| Formula | Space group | System | Theory | Remark | Result |
|---|---|---|---|---|---|
| Al<sub>3</sub>Ta | No. 139 | C<sub>i</sub>, Al3Ti-type structure | r2SCAN + defect scattering theory | not checked against measurements; only the initial slope, as a whole at.% may add far less; may not be converged with the cell's size; spin-orbit coupling would change it | direction-averaged residual resistivity per atomic percent in the dilute limit 85.0 μΩ cm per at.%; Δρ<sub>0</sub>,a/c in the dilute limit 89.8 μΩ cm per at.%; residual resistivity increase per at.% of defects along [001], dilute limit 75.2 μΩ cm per at.% |
| bare Cu(111) | - | reaction [CH3S]* + HfCl4 → Cl* + [CH3S]HfCl3 at a full inhibitor layer of methanethiol (bound by MeSH → CH3S* + ½ H2; 6.1 per nm²), 1.48 nm² cell | rev-vdW-DF2//r2SCAN+rVV10 | not checked against measurements; from a constrained structure, not a true saddle | E<sub>TS</sub> − E(separated reactants) -0.17 eV; activation barrier from the adsorbed state 0.55 eV |
| N on O's site in amorphous InGaZnO4 (cooled at 3 K/ps) | - | charge +1, as N bonded to an O, with O bonded to Ga at 1.87 Å, Zn at 2.03 Å, and N bonded to In at 2.16 Å, In at 2.19 Å, In at 2.22 Å | DFT-r2SCAN | a learned potential made the glass | d_O-N 1.506 Å; ω<sub>max</sub> of the defect (harmonic, host fixed) 800 cm-1; Bader charge on that O atom -0.91 e; Bader charge on that N atom -0.84 e |
| surface reaction CH<sub>3</sub>C(O)CHC(CH<sub>2</sub>)O(ads) + O(ads) → CH<sub>2</sub>C(O)CHC(CH<sub>2</sub>)O(ads) + OH(ads) on Ru(10-11) | - | - | RPBE//rev-vdW-DF2 | not checked against measurements | ΔE<sub>rxn</sub> (species adsorbed separately) 0.31 eV |
| Si(100)-(2×1) with the dangling bond of each dimer atom saturated by H | - | band of the twist of CH2 bonded to C and Si (mixed with the rock of CH3 bonded to C; the lower in wavenumber of 2 such; one mode per cell) at the reacting site after the step Si-H* + Si(nPr)Cl3 → Si-Si(nPr)Cl2* + HCl, cell area 1.2 nm² | r2SCAN+rVV10 | the product may have lower forms | weight of the assigned motion in the band 48 % |
| amorphous Ta<sub>2</sub>O<sub>5</sub> surface bearing 4.7 OH groups per nm² | - | reaction O-H* + MoO2Br2 → O-MoOBr2(OH)*, 1.27 nm² supercell | HSE06-D3(BJ)//r2SCAN+rVV10 | r2SCAN+rVV10 missed its lab check on barriers; a higher saddle may lie on the way; includes a surface proton's move; one patch of a glass that a learned potential made; other bonds change too; the slab has a lower form | activation barrier from the adsorbed state 0.27 eV |
| wurtzite ZnO | No. 186 | Mg<sub>Zn</sub>, most favourable atomic arrangement for each defect charge | DFT-HSE06 | not checked against measurements | formation energy relative to the unstrained crystal at -1.5% hydrostatic volume strain, defect charge 0 -4 meV; formation energy relative to the unstrained crystal at +1.5% hydrostatic volume strain, defect charge 0 3 meV; change in defect formation energy at -2% biaxial strain in the (001) plane for charge state 0 4 meV; change in defect formation energy at +2% biaxial strain in the (001) plane for charge state 0 -7 meV; strain-induced shift in formation energy for charge state q = 0, uniaxial stress along [100], ε = -1% 1 meV; strain-induced shift in formation energy for charge state q = 0, uniaxial stress along [100], ε = +1% -1 meV |
| the gas-phase dissociative electron attachment e⁻ + Y(SMe)3 → Y(SMe)2 + SMe⁻ | - | - | B2GP-PLYP-D3(BJ)//ωB97X-D3(BJ) | not checked against measurements | reaction threshold energy from thermochemistry at 0 K 2.17 eV |
| gas-phase reaction LaCp2(iBu) → LaCp2 + iBu | - | - | a collision-limit estimate on PBE0-D3(BJ) | not checked against measurements | log10 of an upper bound on the high-pressure rate constant in s⁻¹ at 200 °C -8.5; log10 of an upper bound on the high-pressure rate constant in s⁻¹ at 300 °C -3.7; log10 of an upper bound on the high-pressure rate constant in s⁻¹ at 400 °C -0.2 |
| F-transfer step from adsorbed CF<sub>3</sub> to the W(110) surface, CF<sub>3</sub>* → CF<sub>2</sub>* + F* | - | - | RPBE//rev-vdW-DF2 | not checked against measurements | ΔE<sub>rxn</sub> (species adsorbed separately) -0.83 eV |
| hydroxylated α-Al2O3(0001), with 15.3 bridging OH per nm² | - | reaction O-MoF5* + H2O → O-MoF4(OH)* + HF (co-reactant's ligand exchange; following O-H* + MoF6 → O-MoF5* + HF; the grafted Mo is bonded to one O of the surface), 1.37 nm² cell | RPBE//r2SCAN+rVV10 | r2SCAN+rVV10 missed its lab check on barriers; the saddle may be that of another motion | activation energy from the adsorbed state 1.21 eV; saddle-point energy relative to the separated reactants 0.92 eV; E<sub>a</sub>,rev (from adsorbed products) 0.97 eV |
| glassy GeS<sub>2</sub> | - | one He atom, guest in the most stable position of one cell, its centre 3.74 Å from the nearest atom of the empty glass, nearest guest–host pair He–S at 3.74 Å | rev-vdW-DF2 on r2SCAN+rVV10 geometries | not checked against measurements; a learned potential made the glass | dissolution energy (referenced to the free gas, negative if favorable) -0.05 eV |